Computed values

formula, space group, theory, heat of formation [eV atom⁻¹]
hexagonal Ti₃Co₂Ir₃, "P6̄2m, No. 189", PET-OMat-S (machine-learned potential), -0.53